- (111) face of bare copper, ordered monolayer of the phosphonic acid C10H6F17O3P (R-PO(OH)2 → RPO3* + H2, R = 1H,1H,2H,2H-perfluorodecyl): optB88-vdW on rev-vdW-DF2 geometries (remark: not checked against measurements; a small difference, which magnifies errors) reaction energy per additional molecule as coverage goes from 2.60 to 3.04 nm⁻² (negative if favourable) -3.0 eV, reaction energy per additional molecule as coverage goes from 3.04 to 3.64 nm⁻² (negative if favourable) -2.3 eV
- amorphous SiO2 with 4.1 OH per 100 Å² of surface, inhibitor layer of tris(dimethylamino)(methyl)silane (bound by SiMe(NMe2)3 + H* → SiC5H15N2* + C2H7N), 1.45 nm² of surface per supercell: rev-vdW-DF2//r2SCAN+rVV10 (remark: r2SCAN+rVV10 missed its lab check on layers' densities and losses; one patch of a glass that a learned potential made; the slab has a lower form) incremental reaction energy per molecule from 0 to 0.7 molecules per nm² -1.37 eV, incremental reaction energy per molecule from 0.7 to 1.4 molecules per nm² -1.10 eV, incremental reaction energy per molecule from 1.4 to 2.1 molecules per nm² -0.50 eV